Be$_{2}$Ti [No. 191]; HSE06; mean density of states in a window of roughly ±0.2 eV centred on E$_{F}$: 0.429 states/eV per atom; mean Fermi speed: 5.437 10⁵ m/s
LaCu$_{3}$Al$_{2}$ [No. 191]; r2SCAN (remark: doubtful); mean density of states in a window of roughly ±0.2 eV centred on E$_{F}$: 0.421 states/eV per atom
Ni$_{2}$In$_{3}$ [No. 164], +2% biaxial strain in the (11-20) plane, other dimensions held; r2SCAN+rVV10; mean density of states in a window of roughly ±0.2 eV centred on E$_{F}$: 0.317 states/eV per atom; strain energy: 10.88 meV per atom; average in-plane normal stress (+ tensile, − compressive): 4.785 GPa
NbZrN [No. 129], on the lattice of NbMoN; AM05; mean density of states in a window of roughly ±0.2 eV centred on E$_{F}$: 0.543 states/eV per atom
CsAu$_{2}$F$_{3}$ [No. 71], on the lattice of CsAg2F3; WC; mean density of states in a window of roughly ±0.2 eV centred on E$_{F}$: 0.311 states/eV per atom
BiGeTe$_{2}$ [No. 166]; HSE06; mean density of states in a window of roughly ±0.2 eV centred on E$_{F}$: 0.441 states/eV per atom; mean Fermi speed: 9.979 10⁵ m/s
TiZrGe2Si2 [F222]; r2SCAN+SOC; mean density of states in a window of roughly ±0.2 eV centred on E$_{F}$: 0.340 states/eV per atom
β-magnesium silver antimonide, +0.75% biaxial strain in the (100) plane; HSE06; mean density of states in a window of roughly ±0.2 eV centred on E$_{F}$: 0.107 states/eV per atom; strain energy: 0.891 meV per atom; average in-plane normal stress (+ tensile, − compressive): 0.851 GPa
IrIn$_{6}$ [No. 123]; PBEsol (remark: doubtful); mean density of states in a window of roughly ±0.2 eV centred on E$_{F}$: 0.473 states/eV per atom
Hf$_{2}$NbSi [No. 123], on the lattice of Hf2NbGa; HISS; mean density of states in a window of roughly ±0.2 eV centred on E$_{F}$: 0.641 states/eV per atom; mean Fermi speed: 3.913 10⁵ m/s
Ga3GeSe2 [Immm]; optB86b-vdW; mean density of states in a window of roughly ±0.2 eV centred on E$_{F}$: 0.228 states/eV per atom
In$_{2}$AlP$_{3}$ [No. 164], -2% biaxial strain in the (0001) plane; PBEsol; mean density of states in a window of roughly ±0.2 eV centred on E$_{F}$: 0.480 states/eV per atom; direction-averaged Drude plasma frequency: 5.651 eV; Drude ħω_p (ab-plane component): 5.676 eV; bare c-axis plasma frequency ω$_{p}$,c: 5.601 eV; direction-averaged ρλ: 11.26 10⁻¹⁶ Ω m²; in-plane ρ$_{0}$ × λ (⊥ c): 10.93 10⁻¹⁶ Ω m²
Ca$_{2}$Cu$_{3}$ [No. 71]; optB88-vdW; mean density of states in a window of roughly ±0.2 eV centred on E$_{F}$: 0.519 states/eV per atom
Y$_{4}$AgIn [No. 123]; WC; mean density of states in a window of roughly ±0.2 eV centred on E$_{F}$: 1.328 states/eV per atom
ZrCuGe [No. 194]; r2SCAN; mean density of states in a window of roughly ±0.2 eV centred on E$_{F}$: 0.375 states/eV per atom; direction-averaged Drude plasma frequency: 4.093 eV; Drude ħω_p (ab-plane component): 3.493 eV; bare c-axis plasma frequency ω$_{p}$,c: 5.086 eV; direction-averaged ρλ: 15.74 10⁻¹⁶ Ω m²; in-plane ρ$_{0}$ × λ (⊥ c): 21.50 10⁻¹⁶ Ω m²
CoAl$_{4}$ [No. 139]; r2SCAN; mean density of states in a window of roughly ±0.2 eV centred on E$_{F}$: 0.386 states/eV per atom; direction-averaged Drude plasma frequency: 6.541 eV; Drude ħω_p (ab-plane component): 6.871 eV; bare c-axis plasma frequency ω$_{p}$,c: 5.825 eV; direction-averaged ρλ: 9.770 10⁻¹⁶ Ω m²; in-plane ρ$_{0}$ × λ (⊥ c): 9.080 10⁻¹⁶ Ω m²
Ge$_{3}$C [No. 156]; r2SCAN; mean density of states in a window of roughly ±0.2 eV centred on E$_{F}$: 0.242 states/eV per atom
TaVSn [No. 74], on the lattice of TaVGa; r2SCAN+SOC; mean density of states in a window of roughly ±0.2 eV centred on E$_{F}$: 0.631 states/eV per atom
YScCuNi [No. 216]; SCAN; mean density of states in a window of roughly ±0.2 eV centred on E$_{F}$: 0.698 states/eV per atom; mean Fermi speed: 4.945 10⁵ m/s
LaGe (lanthanum monogermanide) [No. 62], on the lattice of ZrGe; WC; mean density of states in a window of roughly ±0.2 eV centred on E$_{F}$: 0.760 states/eV per atom
Yb$_{2}$ScInO [No. 123]; HSEsol; mean density of states in a window of roughly ±0.2 eV centred on E$_{F}$: 0.203 states/eV per atom
Mg2NbPd3 [P4/mmm], +2% biaxial strain in the (100) plane; N12; mean density of states in a window of roughly ±0.2 eV centred on E$_{F}$: 0.449 states/eV per atom; average in-plane normal stress (+ tensile, − compressive): 4.440 GPa
ZrTiTa$_{2}$Mo$_{6}$ [No. 38], -1.5% biaxial strain in the (001) plane; PBEsol; mean density of states in a window of roughly ±0.2 eV centred on E$_{F}$: 0.815 states/eV per atom; strain energy: 7.383 meV per atom; average in-plane normal stress (+ tensile, − compressive): -5.093 GPa
TaWRu$_{4}$Pt$_{2}$ [No. 12]; HSE06; mean density of states in a window of roughly ±0.2 eV centred on E$_{F}$: 0.376 states/eV per atom